Calculated properties

Compound; Space group; Functional; Result
KAlTe2; I4/mcm; TPSS; heat of formation -0.8 eV/atom
MgLa2Y; P4mm; HISS+SOC; "D(E) averaged from about 0.2 eV below to about 0.2 eV above E_F 0.995 states/eV per atom; average band velocity magnitude at E_F 2.851 10⁵ m/s"